compound; space group; method; V/N [Å³/atom]
Sc3SnO; Pm-3m; HSE12s; 17.4